Simulation summary

compound  space group  case  functional  remark  result
bare monoclinic HfO2(001)  -  surface Hf atom (bonded to 5 O, and to O of the adsorbate; 0.9 Å below the adsorbate-free surface's top heavy atom; one of 2 alike) beside reacted EtOH (split into C2H5O (on Hf) and H (on O)), coverage 0.95 per nm²  r²SCAN on r²SCAN+rVV10 geometries  the surface is metastable, as it has a lower form; other products may be lower  Q_Bader of Hf (ground state) 2.64 e; net Bader charge of the core-ionized hafnium atom, core-hole charge included 2.78 e; initial-state ΔBE(Hf 4f7/2) range across like atoms (max − min) 0.06 eV
hydroxylated α-cristobalite SiO₂(101) (single silanols, 4.9 OH/nm²)  -  Hf atom (in Cl3HHfInO2; bonded to O and 3 Cl, and to O of the surface) of the adsorbed product of the step In-O-H* + HfCl4 → In-O-HfCl3* + HCl (earlier: InMe3 binds at O-H and loses Me as CH4, then H2O replaces the grafted group's Me with OH, releasing CH4 (twice)), θ = 0.61 nm⁻²  r²SCAN on r²SCAN+rVV10 geometries  the product may have lower forms  Q_Bader of Hf (ground state) 2.44 e; net Bader charge of the core-ionized hafnium atom, core-hole charge included 2.51 e; Bader electrons gained by the adsorbate upon core-hole creation (overestimates the charge transfer) 0.17
HfZrO4  Pc  F on O's site next to N on O's site, polar orthorhombic phase, Hf and Zr in alternate (001) planes, charge +2, on the O site with 2 Hf at 2.04 to 2.13 Å and 1 Zr at 2.17 Å and the O site with 2 Zr at 2.04 to 2.16 Å and 1 Hf at 2.13 Å  DFT (r2SCAN)  -  Bader atomic charge at a single Hf site (distance to defect centre: 2.7 Å) 2.67 e; Bader atomic charge at a single Hf site (distance to defect centre: 3.0 Å) 2.68 e; ⟨q_Bader⟩ over 2 O atoms at 3.2 Å from the defect centre -1.33 e; Bader atomic charge at a single O site (distance to defect centre: 3.3 Å) -1.32 e; Bader atomic charge at a single Hf site (distance to defect centre: 3.6 Å) 2.64 e; ⟨q_Bader⟩ over 2 O atoms at 3.8 Å from the defect centre -1.33 e
β-Si3N4(0001) with 6.0 NH2 and 6.0 NH per nm²  -  Hf atom (in Br3Hf; bonded to 3 Br, and to 4 N of the surface) of the adsorbed product of the step N-H* + HfBr4 → N-HfBr3* + HBr, coverage 0.67 per nm²  r²SCAN on r²SCAN+rVV10 geometries  the product may have lower forms  Q_Bader of Hf (ground state) 2.39 e